formula & space group & system & theory & remark & work function φ [eV] & expt. \\
\hline
cubic LiGa3(111) slab & Pm-3m & film 7.0 angstroms in thickness & SCAN & - & 4.08 & - \\
monoclinic TiTaSi4(100) slab & C2/m & film 6.8 angstroms in thickness & r2SCAN & - & 4.38 & - \\
orthorhombic HfZr2CN2(010) slab & Immm & film 9.2 angstroms in thickness & revPBE & - & 2.35 & - \\
RuNiAl2 & - & (110) surface slab, about 10 Å thick, with silicon in place of the outermost aluminum & r2SCAN & - & 4.92 & - \\
rhombohedral bismuth(0001) slab & - & film 11.6 angstroms in thickness & r2SCAN & doubtful & 4.19 & Bi (R-3m): work function 4.4 eV (average over several experimental determinations) \\
cubic Ta2NbIr(110) slab & Fm-3m & film 4.5 angstroms in thickness & LDA & - & 4.60 & - \\
orthorhombic ordered Zr0.5Ti0.5Si2(110) slab & F222 & film 8.5 angstroms in thickness & r2SCAN & - & 3.98 & - \\
SnHf3O8 & Immm & (001) surface, 3.4 Å film & PBEsol & - & 5.92 & - \\
monoclinic ZrSnSe4 & P2/m & free-standing 2D crystal, number of layers: 2 & PBE+D3(BJ) & - & 5.82 & - \\
rock-salt zirconium nitride(001) slab & Fm-3m & film 9.2 angstroms in thickness & vdW-DF & - & 2.00 & ZrN (Fm-3m): work function 3.9 eV \\
orthorhombic AgInBi(100) slab & Imm2 & film 4.8 angstroms in thickness & PBEsol & - & 3.98 & - \\
NiAs-type chromium monotelluride(11-20) slab & - & film 8.1 angstroms in thickness & PBE & - & 4.16 & - \\
PtSSe & - & Bi_Se in a sheet, substitution level 1/12 & PBE & doubtful & 5.07 & - \\
L10 MnGa(101) slab & - & film 13.1 angstroms in thickness & PBE & - & 4.51 & - \\
monoclinic InGaS3(001) slab & C2/m & film 21.0 angstroms in thickness & PBEsol & - & 5.62 & - \\
monoclinic IrPtSi2(001) slab & P2_1/m & film 6.1 angstroms in thickness & optB86b-vdW & - & 4.61 & - \\